HSE06 hybrid DFT gives a (001) film of Mo₂WNb₃ (roughly 14 Å in thickness, a {110} face of the cubic parent, outermost molybdenum substituted with silicon) an electronic density of states near the Fermi level (within about 0.2 eV) of 0.575 states/eV per atom.
PET-OMat-S (machine-learned potential) gives Cu₂PdSc₂ (I4/mmm) a GH of 39.41 GPa, an E_VRH of 105.0 GPa, an elastic stiffness constant C11 of 133.7 GPa, an elastic stiffness constant C12 of 96.61 GPa, an elastic stiffness constant C13 of 81.94 GPa and an elastic stiffness constant C33 of 147.0 GPa.
DFT (PBEsol) predicts that the point defect Bi(Se) (next to 3 Cr and 1 Cu) in Cr₄InCuSe₈ (I4̄m2) (site fraction 1/16) has an electronic density of states near the Fermi level (within about 0.4 eV) of 0.243 states/eV per atom, a spin polarization near EF of 41.87 %, a total spin magnetic moment of the cell of 22.56 μB and a largest local spin magnetic moment μ_spin of 2.918 μB.
r2SCAN meta-GGA predicts that BiFr₃ (Fm3̄m) has a computed HOMO-LUMO gap of 0.106 eV.
DFT (PBEsol) predicts that AlHf₆N (R3̄) has an elastic stiffness constant C33 of 250.7 GPa, an elastic stiffness constant C44 of 49.88 GPa, a Poisson's ratio (Hill) of 0.321, a speed of sound (longitudinal, polycrystalline) of 4.051 km/s, a S-wave velocity of the polycrystalline material of 2.079 km/s and a θD from elastic constants of 261.8 K.
r2SCAN meta-GGA predicts that Sn₂Au₅Pd₃Sr₄Ge₆ (Fmm2) has an electronic density of states near the Fermi level (within about 0.4 eV) of 0.435 states/eV per atom and an energy of mixing ΔE_mix (reference states: Sr₂Pd₄SnGe₃ and Sr₂Au₄SnGe₃, both in space group P4̄m2) of 1.967 meV/atom.
DFT (PBEsol) gives the point defect Ge(Si)× in GeSiC₃ (Cm) (periodic cell with 50 atoms) (remark: doubtful: it relaxed to a cell whose proportions differ from the given one's by over 8%) an electronic density of states near the Fermi level (within about 0.4 eV) of 0.102 states/eV per atom.
DFT (PBEsol) gives the (101̄1) Pt₃Ca₄ surface (R3̄m) (film thickness 8.3 Å) a work function Φ of 2.45 eV.
DFT (PBEsol) gives the point defect V(O)× (site 3 of 3) in gadolinium pyrogermanate (C2/m) (periodic cell with 33 atoms) a total spin magnetic moment of the cell of 42 μB and a largest local spin magnetic moment μ_spin of 6.855 μB.
r2SCAN+D3(BJ) gives digallium triselenide (C2/m) a unit-cell edge length a of 13.46 Å, a lattice parameter b of 3.687 Å and a unit-cell parameter c of 10.20 Å.
r2SCAN meta-GGA gives the point defect W(Zr) in Ruddlesden-Popper ZrBa₂O₄ (site fraction 1/5) (remark: doubtful: the run may have ended in a false, metastable or unconverged electronic or spin state) a substitution energy E_sub of 5.30 eV.
PET-OMAD-S (machine-learned potential) gives the point defect Te(Se) in chalcopyrite silver gallium diselenide (I4̄2d) (site fraction 1/16) a substitution energy E_sub of 0.48 eV.
DFT (PBEsol) predicts that SnRh₂Cr (P4/mmm) has an electronic density of states near the Fermi level (within about 0.4 eV) of 0.765 states/eV per atom, a spin polarization near EF of 55.16 % and a largest local spin magnetic moment μ_spin of 3.163 μB.
DFT-LDA predicts that a (001) film of Pt₂Rh (ca. 12 Å thick, outermost platinum exchanged for nickel) has an electronic density of states near the Fermi level (within about 0.2 eV) of 1.931 states/eV per atom, a spin polarization near EF of -6.42 % and a largest local spin magnetic moment μ_spin of 0.615 μB.
r2SCAN meta-GGA gives the (101) surface of CaMnSb2 (P4/nmm) (11.9 Å film) (remark: not the ground state) a magnetic moment of 0.91 Bohr magnetons per atom.
HSE06 hybrid DFT predicts that the (1 1 0) Ir₈Ru surface (I4/mmm) (film thickness 17.2 Å) has a computed energy gap of 0.00 eV.
DFT (PBEsol) gives the (1 1 0) In₃Hf₂Mg surface (P4/mmm) (film thickness 4.4 Å) a surface energy per unit area of 1.21 J m⁻².
r2SCAN meta-GGA predicts that the point defect Re(Ni) in hexagonal close-packed nickel (site fraction 1/36) has an electronic density of states near the Fermi level (within about 0.4 eV) of 1.377 states/eV per atom, a spin polarization near EF of -67.67 % and a largest local spin magnetic moment μ_spin of 0.777 μB.
rVV10 gives Ni substituting for S in SO3 (P21/c) (1 in 8) a total spin magnetic moment of the cell of 2 μB and a largest local spin magnetic moment μ_spin of 0.664 μB.
r2SCAN meta-GGA gives the (010) surface of Sc5ZrRh6 (Cmmm) (6.7 Å film) an electronic density of states near the Fermi level (within about 0.2 eV) of 0.651 states/eV per atom.
DFT-LDA gives AuBaGe (P6̄m2) (remark: doubtful: it includes the strain energy of another functional's geometry) an E_f of -0.65 eV per atom.
DFT-LDA predicts that the (1 0 0) Ga₄InAsSb₄ surface (Imm2) (film thickness 8.7 Å) (remark: doubtful: it includes the strain energy of another functional's geometry) has a surface energy per unit area of 0.66 J m⁻².
r2SCAN meta-GGA predicts that HfTi3Ir2Al16 (I4mm) has a cell volume per atom of 16.2 Å³ per atom.
MS1 gives the (1 0 0) zirconium monosulfide surface (P4/nmm) (film thickness 12.5 Å) a work function Φ of 3.10 eV.
HSE06 hybrid DFT predicts that the (1 0 0) AlPt₂CaSi surface (P4/nmm) (film thickness 16.5 Å) has a work function Φ of 3.83 eV.
r2SCAN meta-GGA gives AlAg₂ (P4/nmm) (remark: doubtful) an electronic density of states near the Fermi level (within about 0.4 eV) of 0.350 states/eV per atom.
r2SCAN+rVV10 gives a sheet of PbInClI₂ (Cmcm) (2 monolayers) a mean nearest-neighbor separation of 3.056 Å, a thickness between the outermost atoms of 13.51 Å and an average interlayer distance d of 7.448 Å.
SCAN0 gives CaBi2O4 (C2/m) a computed widest DOS gap near the Fermi level EF of 3.705 eV and a computed HOMO-LUMO gap of 3.705 eV.
HSE06 hybrid DFT predicts that Ni₆Co₂Ti₃Sc (Cm) (remark: doubtful: it includes the strain energy of another functional's geometry) has an energy of mixing ΔE_mix (reference states: ScTi₃Co₈ and ScTi₃Ni₈, both in space group R3m) of -8.448 meV/atom.
HSE06 hybrid DFT gives the point defect V(Ta)× (next to 6 Ir, 5 Si, 2 Ta and 2 Zr) in Ir₄Ta₃ZrSi₄ (Pm) (periodic cell with 24 atoms) an electronic density of states near the Fermi level (within about 0.4 eV) of 0.373 states/eV per atom.
r2SCAN meta-GGA gives the (0 0 1) cobalt phosphoselenide surface (Pbca) (film thickness 5.5 Å) a mean nearest-neighbor separation of 2.216 Å, a vertical distance between the film's topmost and bottommost nuclei of 3.820 Å and a shortest interatomic distance d_min of 2.165 Å.
HSE06 hybrid DFT gives Ni₂PdB (Cmcm) (remark: doubtful: it includes the strain energy of another functional's geometry) an E_f of -0.19 eV per atom.